Calculated properties

Formula	Space group	System	Method	Remark	Result
HfF$_4$(100) carrying one additional HfF$_4$ formula unit	-	reaction Hf* + 4 F* + SiBr4(g) → HfF3Br(g) + SiFBr3(g) at the added Hf atom (originally bonded to 6 F), 1.52 nm² cell	r2SCAN+rVV10	this method missed its lab check on which materials etch	overall reaction energy per removed atom 1.74 eV
one Kr atom on free-standing monolayer h-BN with a ten-atom hole (two fused rings) whose 8 rim atoms each carry one H	-	the relaxed defect's two sides differ, and one is called the upper, in its physisorption well on the way out below	r2SCAN+rVV10	-	total m$_{spin}$ 0.00 μB
gas-phase dissociative ionization e⁻ + SiHMe(OEt)2 → SiH(OEt)2⁺ + CH3 + 2 e⁻	-	-	PBE0-D3(BJ)//ωB97X-D3(BJ)	not checked against measurements	reaction threshold energy from thermochemistry at 0 K 10.13 eV
missing O atom near the interface of amorphous Al$_2$O$_3$ with amorphous InGaZn$_4$O$_7$	-	1.0 Å into the amorphous InGaZn4O7 from interface 1, at a site bonded to 1 Al + 2 Ga + 1 Zn, Fermi level at the VBM of amorphous InGaZn4O7, against O2 molecules	HISS	one site in one model; not converged with the cell's size; not checked against measurements	defect formation energy E$_f$ for q = +1 2.13 eV; defect formation energy E$_f$ for q = 0 4.40 eV
a free-standing (011) film of 8 cation layers cut from polar orthorhombic (Pca21) Hf0.5Zr0.5O2	-	polar axis c, Hf and Zr in alternate planes, with 3 H2O taken up on each face and 1 × (H⁺ taken off on the positive face and H⁺ added on the negative face) per 37 Å² cell	r2SCAN+rVV10	not checked against measurements	bond length averaged over cation layer 7 counting inward from the face toward which the polarization points 2.139 Å; bond length averaged over cation layer 8 counting inward from the face toward which the polarization points 2.126 Å
OH⁻ attack on GeH(SiH$_3$)F–H (molecular model of SiGe) in water with rupture of the Ge–H bond	-	3 further explicit waters, etchant at 1 mol/L, associative path	ωB97M-V/SMD//B3LYP-D4	this method missed its lab check	Gibbs free energy of the reactant complex relative to the separated reactants at 25 °C 31.3 kJ/mol; free energy of intermediate 1 (adduct) at 25 °C with respect to the separated reactants -9.9 kJ/mol; relative Gibbs energy ΔG of INT2 (bond cleaved, incoming group bound to the central atom, 25 °C, separated reactants as zero) 88.8 kJ/mol; free energy of the product complex with respect to the isolated reactants at 25 °C -24.8 kJ/mol
clean Si(001)-(2×1) surface, ε$_{xx}$ = ε$_{yy}$ = −3.0%	-	reaction Bi (second layer) + Si (top layer) → Bi (top layer) + Si (second layer) (direct exchange between the top two layers; the two bonded atoms swap places directly, with no adatom or vacancy to help), 2.22 nm² cell	RPBE//r2SCAN+rVV10	not checked against measurements	reaction energy ΔE -1.70 eV
clean NiAl(110) slab	-	Mg atom (bonded to 5 C, and to 2 Ni and Al of the surface) of intact adsorbed MgCp2, coverage 1.08 per nm²	RPBE ΔSCF on r2SCAN+rVV10 geometries	its lab check passed, but had no case like this; partly dissociated, with a bond stretched by over 18%; its calibration, in a metal, may not carry over	binding energy of the Mg 2p3/2 photoemission line (zero at the Fermi level, calibrated using one measured line) 50.37 eV
the gas-phase dissociative electron attachment e⁻ + HfH3 → HfH2 + H⁻	-	-	r2SCAN-D4//ωB97X-D3(BJ)	not checked against measurements	reaction threshold energy from thermochemistry at 0 K 2.51 eV
ZnMe2 adsorbed on bare wurtzite ZnO(10-10)	-	coverage 0.75 per nm², reacted: split into ZnCH3 (on O) and CH3 (on Zn), 1 Zn-C bond opened	rev-vdW-DF2//r2SCAN+rVV10	not checked against measurements; other products may be lower	reactive chemisorption energy, gas-phase reference (negative = exothermic) -1.22 eV
a-SiCN:H (39 at.% H, Si$_{36}$N$_{22}$C$_{28}$H$_{54}$)	-	reaction Si-C + NH3 → Si-NH2 + H-C of one molecule with one Si-C bond, at one 1.85 Å bond picked as typical, with the attacked Si bonded to 1 H, 1 N and 2 C, and the leaving C to 1 H and 3 Si at angles of 106°, 110° and 116° to the bond, at the transition state	r2SCAN+rVV10	the glass is a bond-switching model; other bonds change too	ν$_{imag}$ (rest of the glass frozen) 1309 cm⁻¹; interatomic distance from the attacked Si center to the leaving-group C 2.01 Å; Si(attacked)–N(molecule) distance 1.81 Å; separation between the incoming molecule's N and the transferred H 1.51 Å; separation between the departing carbon and the hydrogen being transferred 1.40 Å
amorphous 1:1:2 indium-gallium-zinc oxide	-	O atom (of a hydroxyl; neighbours Zn at 2.03 Å (which has 4 O), Zn at 2.07 Å (4 O), In at 2.27 Å (6 O); H at 0.988 Å; 0.99 Å from the defect) at interstitial H (charge +1; as a hydroxyl; nearest metals Zn at 2.2 Å, Zn at 2.5 Å, Zn at 2.5 Å, In at 2.7 Å and Zn at 3.1 Å)	LAK with a full core hole on r2SCAN geometries	such values missed their lab check; a learned potential made the glass	O K-edge XANES onset shift (same atom, with defect minus without) 2.21 eV; O K-edge absorption centroid shift relative to the same atom without the defect 1.06 eV
NbSi2	P6222	randomly placed interstitial O atoms, 5.8 per 100 lattice sites	r2SCAN on PBEsol geometries	-	approximate relative contribution of niobium to the PDOS at E$_F$ 84 %; approximate relative contribution of silicon to the PDOS at E$_F$ 14 %; approximate relative contribution of oxygen to the PDOS at E$_F$ 2 %
H adsorbed on clean Si(100)-p(2×2) with tilted dimers, 10.2 atoms/nm²	-	removal of one surface atom as SiH2(g), 1.18 nm² cell	rev-vdW-DF2//r2SCAN+rVV10	not checked against measurements; a rebuilt layer, which a real surface needn't reach; an upper bound	lowest removal energy found among the sites, with any ligands supplied by the surface 4.35 eV
a-SiO$_2$ with 4.1 surface OH sites per nm²	-	band of the bend of OH bonded to Si (mixed with the antisymmetric Si-O stretch of OH bonded to Si; motion of the slab's own bonds; the 2nd highest in wavenumber of 4 such; one mode per cell) at the reacting site before the step O-H* + HfCl4 → O-HfCl3* + HCl, 1.5 nm² cell	rev-vdW-DF2	not checked against measurements; one small patch, and a learned potential made the glass	IR intensity per cell with the field normal to the surface 9.6 km/mol
aniline adsorbed on bare monoclinic ZrO2(-111)	-	coverage 0.75 per nm², intact	HSE06-D3//r2SCAN+rVV10	-	E$_{ad}$ (negative values indicate attraction to the surface) -1.84 eV
Nb$_5$N$_6$	P6$_3$/mcm, No. 193	r2SCAN structure	LAK	-	a-axis ρ₀λ figure of merit in the constant-mean-free-path approximation 21.0 ×10⁻¹⁶ Ω m²; product of bulk resistivity and electron mean free path for current along c, with constant mean free path 15.0 ×10⁻¹⁶ Ω m²; ρ$_{0λ}$ from the directionally averaged conductivity in the constant-mean-free-path approximation 18.5 ×10⁻¹⁶ Ω m²
low-density non-crystalline InGaZnO$_4$ (mass density 4.75 g/cm³)	-	O atom (bonded to 2 In and 1 Ga at 1.87 to 2.15 Å), defect-free, quenched sample 8	r2SCAN with semicore states	such values missed their lab check; a learned potential made the glass	¹⁷O C_Q 4.84 MHz
ferroelectric Pca21-phase HfO$_2$ with uncompensated V_O (3.12% of O sites)	-	(001) film at -2% biaxial strain, Hf32O62 cell	r2SCAN+rVV10	-	density ρ 10.844 g/cm3; effective polar vibrational mode frequency 333 cm⁻¹
free-standing (001) slab of polar orthorhombic (Pca21) ZrO$_2$ with 6 cation layers	-	polar axis c, 1×2 cell, with 2 × (OH⁻ added on the positive face and H⁺ added on the negative face), doped with 1 Ge for Zr per 53 Å² cell, dopants in the outermost cation layer at the polarization's negative face	PBEsol on r2SCAN+rVV10 geometries	not checked against measurements; sensitive to the arrangement of H	ΔE$_{vac}$(doped) − ΔE$_{vac}$(undoped) with ΔE$_{vac}$ taken as positive minus negative polar face -0.96 eV
gas-phase reaction Cu(NMe2) → CuH + MeN=CH2	-	-	ωB97M-V//PBE0-D3(BJ)	not checked against measurements	reaction enthalpy change, ΔH$_{rxn}$ (298 K) 56.4 kJ/mol; free energy change ΔG for the reaction at 298 K, 1 bar 14 kJ/mol; free energy change ΔG for the reaction at 500 K, 1 bar -15 kJ/mol; free energy change ΔG for the reaction at 700 K, 1 bar -43 kJ/mol
rock-salt YS	Fm-3m	(111) top surface, current in that plane and perpendicular to [10-1], single crystal with fully diffuse surfaces	r2SCAN + a Boltzmann size-effect model	not checked against measurements; its bulk resistivity comes from a calculation that missed its lab check	thin-film resistivity at 295 K and 5 nm thickness 34.7 μΩ-cm; thin-film resistivity at 295 K and 10 nm thickness 28.8 μΩ-cm; thin-film resistivity at 295 K and 20 nm thickness 26.0 μΩ-cm
amorphous oxide of In and Zn in the atomic ratio 1:1	-	In atom (bonded to 6 O; 3.48 Å from the defect) at an O vacancy (charge 0; the missing O was bonded to 1 In and 3 Zn; nearest metals Zn at 1.4 Å, Zn at 1.8 Å, Zn at 1.9 Å, In at 2.3 Å and Zn at 3.0 Å)	r²SCAN	such values missed their lab check, which had only other elements; a learned potential made the glass; the sign means little, as η is near 1	¹¹⁵In NMR quadrupolar coupling parameter C_Q 246 MHz; η$_Q$ 0.95
hydroxylated alpha-Al$_2$O$_3$ (0001) carrying 15.3 × 10¹⁴ bridging OH/cm²	-	band of the bend of OH bonded to two Al (the highest in wavenumber of 3 such; 5 modes per cell) at the reacting site before the step O-H* + MoF6 → O-MoF5* + HF, 1.4 nm² cell	GGA-PBEsol	not checked against measurements	IR intensity per cell with the field normal to the surface 32 km/mol
reaction Ru(C6H6)(tmm)* → Ru(cyclo[CCHCHCHCHCH])(tmm)* + H* on Ru(0001)	-	tmm: trimethylenemethane	rev-vdW-DF2	this method puts whole depositions too far uphill	surface reaction energy ΔE, each adsorbate in its own cell -3.18 eV
gas-phase reaction Sc(Me-amd)3 → Sc(CH3NC(CH2)NCH3)(Me-amd) + HMe-amd	-	HMe-amd: N,N'-dimethylacetamidine, Me-amd: N,N'-dimethylacetamidinate	rev-vdW-DF2//PBE0-D3(BJ)	not checked against measurements	molar enthalpy of reaction at 298 K 248.5 kJ/mol
amorphous 2:1:1 indium-gallium-zinc oxide	-	O atom (bonded to 1 In, 1 Ga and 1 Zn; 2.59 Å from the defect) at interstitial H (charge -1; as H on metal; nearest metals Ga at 1.8 Å, In at 2.0 Å, Zn at 2.5 Å, In at 3.1 Å and Ga at 3.2 Å)	HSE06 on r2SCAN geometries	such values missed their lab check; a learned potential made the glass; usually not the lowest form at this charge	¹⁷O C_Q 4.39 MHz
elementary step Ta(NH$_3$)Br$_3$* → Ta(NH$_2$)Br$_3$* + H* on the N-terminated (10-11) surface of ε-phase TaN	-	-	r2SCAN+rVV10//rev-vdW-DF2	the same calculation in rev-vdW-DF2 missed its lab check	forward activation barrier from the adsorbed reactant 1.06 eV
isolated neutral Zn–As atom pair	-	lowest electronic state found, head-on collision, by centre-of-mass energy	scalar-relativistic PBE0	not checked against measurements	r$_{min}$ at 1000 eV 0.575 Å; r$_{min}$ at 3000 eV 0.4002 Å
initially bare Ni(111), after adsorbing 14.4 H per nm²	-	reaction H(g) → H(surface), 0.62 nm² cell	RPBE//r2SCAN+rVV10	r2SCAN+rVV10 missed its lab check; its electronic state is in doubt	mean energy of reaction for building up this coverage from zero -2.62 eV
elementary step HCOOH* → CHOH* + O* on F-covered Mo(110) with 10.7 preadsorbed F atoms per nm²	-	1.12 nm² cell	RPBE//rev-vdW-DF2	not checked against measurements; the layer rearranges into a higher form than its reference, and a lower one may exist; the layer has a lower arrangement that the search missed	surface reaction energy ΔE, each adsorbate in its own cell -1.00 eV
gas-phase ion-pair formation e⁻ + Se(NEtMe)(OH) → Se(NEtMe)⁺ + OH⁻ + e⁻	-	-	CCSD(T)//ωB97X-D3(BJ)	not checked against measurements	reaction threshold energy from thermochemistry at 0 K 8.33 eV